Fe2Ga2Ge3 (P-4m2) by PET-OMat, harmonic, on a structure that the potential relaxed and DFT didn't => lowest zone-center optical phonon frequency (MLIP, imaginary shown as negative) -24 cm⁻¹, maximum phonon frequency at Γ from a machine-learned interatomic potential (no NAC) 285 cm⁻¹, minimum phonon frequency over cell-doubling q-points with a machine-learned interatomic potential (negative values denote imaginary frequencies) -24 cm⁻¹, imaginary soft-mode frequency from an ML potential (most negative value, 0 if none) -24 cm⁻¹, phonon ω_max (MLIP) 290 cm⁻¹
Sc2SnGe (C2/m) by PET-MAD, harmonic, on a structure that the potential relaxed and DFT didn't => lowest zone-center optical phonon frequency (MLIP, imaginary shown as negative) 24 cm⁻¹, maximum phonon frequency at Γ from a machine-learned interatomic potential (no NAC) 275 cm⁻¹, minimum phonon frequency over cell-doubling q-points with a machine-learned interatomic potential (negative values denote imaginary frequencies) 14 cm⁻¹, imaginary soft-mode frequency from an ML potential (most negative value, 0 if none) 0 cm⁻¹, phonon ω_max (MLIP) 275 cm⁻¹, average phonon frequency from a machine-learning interatomic potential 164 cm⁻¹
Sn2SiO6 (P21) by PET-MAD, harmonic, on a structure that the potential relaxed and DFT didn't => lowest zone-center optical phonon frequency (MLIP, imaginary shown as negative) 43 cm⁻¹, maximum phonon frequency at Γ from a machine-learned interatomic potential (no NAC) 1157 cm⁻¹, minimum phonon frequency over cell-doubling q-points with a machine-learned interatomic potential (negative values denote imaginary frequencies) 15 cm⁻¹, imaginary soft-mode frequency from an ML potential (most negative value, 0 if none) 0 cm⁻¹, phonon ω_max (MLIP) 1166 cm⁻¹, average phonon frequency from a machine-learning interatomic potential 442 cm⁻¹
InZr3N5 (Cmcm) by PET-MAD, harmonic, on a structure that the potential relaxed and DFT didn't => lowest zone-center optical phonon frequency (MLIP, imaginary shown as negative) 55 cm⁻¹, maximum phonon frequency at Γ from a machine-learned interatomic potential (no NAC) 709 cm⁻¹, minimum phonon frequency over cell-doubling q-points with a machine-learned interatomic potential (negative values denote imaginary frequencies) 36 cm⁻¹, imaginary soft-mode frequency from an ML potential (most negative value, 0 if none) 0 cm⁻¹, phonon ω_max (MLIP) 715 cm⁻¹, average phonon frequency from a machine-learning interatomic potential 350 cm⁻¹
GaAlBN3 (P1) by PET-MAD, harmonic, on a structure that the potential relaxed and DFT didn't => lowest zone-center optical phonon frequency (MLIP, imaginary shown as negative) 17 cm⁻¹, maximum phonon frequency at Γ from a machine-learned interatomic potential (no NAC) 1523 cm⁻¹, minimum phonon frequency over cell-doubling q-points with a machine-learned interatomic potential (negative values denote imaginary frequencies) 6 cm⁻¹, imaginary soft-mode frequency from an ML potential (most negative value, 0 if none) 0 cm⁻¹, phonon ω_max (MLIP) 1525 cm⁻¹, average phonon frequency from a machine-learning interatomic potential 590 cm⁻¹
Hf3P4 (P4/nmm) by PET-MAD, harmonic, on a structure that the potential relaxed and DFT didn't => lowest zone-center optical phonon frequency (MLIP, imaginary shown as negative) 12 cm⁻¹, maximum phonon frequency at Γ from a machine-learned interatomic potential (no NAC) 415 cm⁻¹, minimum phonon frequency over cell-doubling q-points with a machine-learned interatomic potential (negative values denote imaginary frequencies) 6 cm⁻¹, imaginary soft-mode frequency from an ML potential (most negative value, 0 if none) 0 cm⁻¹, phonon ω_max (MLIP) 421 cm⁻¹, average phonon frequency from a machine-learning interatomic potential 218 cm⁻¹
KAlBi (C2/m) by PET-MAD, harmonic, on a structure that the potential relaxed and DFT didn't => lowest zone-center optical phonon frequency (MLIP, imaginary shown as negative) 57 cm⁻¹, maximum phonon frequency at Γ from a machine-learned interatomic potential (no NAC) 321 cm⁻¹, minimum phonon frequency over cell-doubling q-points with a machine-learned interatomic potential (negative values denote imaginary frequencies) 15 cm⁻¹, imaginary soft-mode frequency from an ML potential (most negative value, 0 if none) 0 cm⁻¹, phonon ω_max (MLIP) 326 cm⁻¹, average phonon frequency from a machine-learning interatomic potential 133 cm⁻¹
BaAlSn3 (I4mm) by PET-MAD, harmonic, on a structure that the potential relaxed and DFT didn't => lowest zone-center optical phonon frequency (MLIP, imaginary shown as negative) 45 cm⁻¹, maximum phonon frequency at Γ from a machine-learned interatomic potential (no NAC) 250 cm⁻¹, minimum phonon frequency over cell-doubling q-points with a machine-learned interatomic potential (negative values denote imaginary frequencies) 20 cm⁻¹, imaginary soft-mode frequency from an ML potential (most negative value, 0 if none) 0 cm⁻¹, phonon ω_max (MLIP) 253 cm⁻¹, average phonon frequency from a machine-learning interatomic potential 102 cm⁻¹
FeAl2Ge (Pmma) by PET-OMat, harmonic, on a structure that the potential relaxed and DFT didn't => lowest zone-center optical phonon frequency (MLIP, imaginary shown as negative) -44 cm⁻¹, maximum phonon frequency at Γ from a machine-learned interatomic potential (no NAC) 451 cm⁻¹, minimum phonon frequency over cell-doubling q-points with a machine-learned interatomic potential (negative values denote imaginary frequencies) -44 cm⁻¹, imaginary soft-mode frequency from an ML potential (most negative value, 0 if none) -44 cm⁻¹, phonon ω_max (MLIP) 451 cm⁻¹
Ag2AlSn3Ge3 (P-3m1) by PET-MAD, harmonic, on a structure that the potential relaxed and DFT didn't => lowest zone-center optical phonon frequency (MLIP, imaginary shown as negative) 6 cm⁻¹, maximum phonon frequency at Γ from a machine-learned interatomic potential (no NAC) 262 cm⁻¹, minimum phonon frequency over cell-doubling q-points with a machine-learned interatomic potential (negative values denote imaginary frequencies) -38 cm⁻¹, imaginary soft-mode frequency from an ML potential (most negative value, 0 if none) -38 cm⁻¹, phonon ω_max (MLIP) 303 cm⁻¹
MgAlPO (Pnma) by PET-MAD, harmonic, on a structure that the potential relaxed and DFT didn't => lowest zone-center optical phonon frequency (MLIP, imaginary shown as negative) 86 cm⁻¹, maximum phonon frequency at Γ from a machine-learned interatomic potential (no NAC) 813 cm⁻¹, minimum phonon frequency over cell-doubling q-points with a machine-learned interatomic potential (negative values denote imaginary frequencies) 50 cm⁻¹, imaginary soft-mode frequency from an ML potential (most negative value, 0 if none) 0 cm⁻¹, phonon ω_max (MLIP) 813 cm⁻¹, average phonon frequency from a machine-learning interatomic potential 330 cm⁻¹
Ag4PtSe3 (P-3) by PET-MAD, harmonic, on a structure that the potential relaxed and DFT didn't => lowest zone-center optical phonon frequency (MLIP, imaginary shown as negative) 8 cm⁻¹, maximum phonon frequency at Γ from a machine-learned interatomic potential (no NAC) 227 cm⁻¹, minimum phonon frequency over cell-doubling q-points with a machine-learned interatomic potential (negative values denote imaginary frequencies) 5 cm⁻¹, imaginary soft-mode frequency from an ML potential (most negative value, 0 if none) 0 cm⁻¹, phonon ω_max (MLIP) 227 cm⁻¹, average phonon frequency from a machine-learning interatomic potential 122 cm⁻¹
ScMnInBi3 (P3m1) by PET-OMat, harmonic, on a structure that the potential relaxed and DFT didn't => lowest zone-center optical phonon frequency (MLIP, imaginary shown as negative) 5 cm⁻¹, maximum phonon frequency at Γ from a machine-learned interatomic potential (no NAC) 246 cm⁻¹, minimum phonon frequency over cell-doubling q-points with a machine-learned interatomic potential (negative values denote imaginary frequencies) -37 cm⁻¹, imaginary soft-mode frequency from an ML potential (most negative value, 0 if none) -37 cm⁻¹, phonon ω_max (MLIP) 246 cm⁻¹
NdZr3Ta2 (P4/nmm) by PET-OMat, harmonic, on a structure that the potential relaxed and DFT didn't => lowest zone-center optical phonon frequency (MLIP, imaginary shown as negative) 4 cm⁻¹, maximum phonon frequency at Γ from a machine-learned interatomic potential (no NAC) 187 cm⁻¹, minimum phonon frequency over cell-doubling q-points with a machine-learned interatomic potential (negative values denote imaginary frequencies) 2 cm⁻¹, imaginary soft-mode frequency from an ML potential (most negative value, 0 if none) 0 cm⁻¹, phonon ω_max (MLIP) 187 cm⁻¹, average phonon frequency from a machine-learning interatomic potential 98 cm⁻¹
Mo3Al4B2 (P2/c) by PET-OMat, harmonic, on a structure that the potential relaxed and DFT didn't => lowest zone-center optical phonon frequency (MLIP, imaginary shown as negative) 35 cm⁻¹, maximum phonon frequency at Γ from a machine-learned interatomic potential (no NAC) 724 cm⁻¹, minimum phonon frequency over cell-doubling q-points with a machine-learned interatomic potential (negative values denote imaginary frequencies) 16 cm⁻¹, imaginary soft-mode frequency from an ML potential (most negative value, 0 if none) 0 cm⁻¹, phonon ω_max (MLIP) 742 cm⁻¹, average phonon frequency from a machine-learning interatomic potential 315 cm⁻¹
Sr3GaO2 (C2/m) by PET-OMat, harmonic, on a structure that the potential relaxed and DFT didn't => lowest zone-center optical phonon frequency (MLIP, imaginary shown as negative) -4 cm⁻¹, maximum phonon frequency at Γ from a machine-learned interatomic potential (no NAC) 427 cm⁻¹, minimum phonon frequency over cell-doubling q-points with a machine-learned interatomic potential (negative values denote imaginary frequencies) -13 cm⁻¹, phonon ω_max (MLIP) 436 cm⁻¹